{"compound": "Zr3RuAl3Si2", "space_group": "P-62m", "method": "r²SCAN", "3p-projected electron count per Si site in the occupied bands": 3.0, "EF-referenced center of mass of the occupied Si 3p partial DOS [eV]": -3.75}